## Zn2CaF6 [No. 12], valence-band holes
r2SCAN with spin–orbit coupling results
max. power factor/τ (T = 300 K): 18 ×10¹⁰ W/(m K² s)
max. power factor/τ (T = 600 K): 29 ×10¹⁰ W/(m K² s)
max. power factor/τ (T = 900 K): 33 ×10¹⁰ W/(m K² s)

## NbZrO4F [No. 17], valence-band holes
r2SCAN with spin–orbit coupling results
max. power factor/τ (T = 300 K): 15 ×10¹⁰ W/(m K² s)
max. power factor/τ (T = 600 K): 36 ×10¹⁰ W/(m K² s)
max. power factor/τ (T = 900 K): 51 ×10¹⁰ W/(m K² s)

## ZrP2O6F2 [P-3m1], electrons
r2SCAN with spin–orbit coupling results
max. power factor/τ (T = 300 K): 8.4 ×10¹⁰ W/(m K² s)
max. power factor/τ (T = 600 K): 17 ×10¹⁰ W/(m K² s)
max. power factor/τ (T = 900 K): 28 ×10¹⁰ W/(m K² s)

## Sr5OS4 [No. 79], mobile electrons
HSE06 with spin–orbit coupling results
max. power factor/τ (T = 300 K): 11 ×10¹⁰ W/(m K² s)
max. power factor/τ (T = 600 K): 27 ×10¹⁰ W/(m K² s)
max. power factor/τ (T = 900 K): 44 ×10¹⁰ W/(m K² s)